Task: estimate the HSE06, as a correction to r2SCAN+rVV10 result for the (110) surface of CuAlF6 (C2/m).
Answer: ionisation energy by HSE06 12.06 eV